First-principles data

* Hg2ScIn3Sn2S12 [C2/m, #12]: r2SCAN+rVV10 average volume per atom 23.3 Å3/atom